Simulation summary

monoclinic ZrO2 [P21/c], Si on Zr's site next to Y on Zr's site, charge 0, spin 1/2, about C1 symmetry, nucleus: Zr with 7 O at 2.05 to 2.31 Å, 2.12 Å from the atom with the most spin by r²SCAN on HSE06 geometries (remark: a lower, rearranged state exists) -> quadrupole coupling eQVzz/h of ⁹¹Zr -28.5 MHz, net spin on the atom (in its Voronoi cell) -0.014 electrons